formula	symmetry	system	theory	result
NbHf₂IrO₈	Cmm2, #35	+2.4% strain along [100], no Poisson relaxation	DFT-LDA	mean NN distance 1.998 angstrom; shortest center-to-vertex distance in the Hf coordination polyhedron 2.021 angstrom; d_max from Hf to its first coordination shell 2.193 angstrom
HfZrGe2O8	C222	on the lattice of HfZrMo2O8	DFT (PBEsol)	mean NN distance 1.979 angstrom; mean bond length between the Ge site and its 6 nearest neighbours 1.981 angstrom
TiAl₂SrO₆	R32, #155	fixed SrAl₂ZrO₆ cell	DFT (PBEsol)	mean NN distance 1.919 angstrom; mean bond length between the Ti site and its 3 nearest neighbours 1.919 angstrom
Al₃ScN₄	Cm, #8	+2% (100) biaxial strain, out-of-plane dimension fixed	r2SCAN meta-GGA	mean NN distance 1.927 angstrom; shortest center-to-vertex distance in the N coordination polyhedron 1.860 angstrom; d_max from N to its first coordination shell 2.154 angstrom